DFT results

TON-type SiGeO4 with 10 CF2 bridges / PBE-D4 / bulk modulus B 30.3 GPa / static permittivity 4.40 / H2O binding energy 22.9 kJ/mol
Be-ZIF (2-CN, 4-F, 5-F) / the DFT code (rVV10) / bulk modulus B 13.6 GPa / refractive index 1.447 / static permittivity 2.50
SiO2 in the CHA framework with CF2 at 4 bridging sites / PBE-D4 / bulk modulus B 31.1 GPa / static permittivity 3.26 / volumetric mass density 1.83 g/cm^3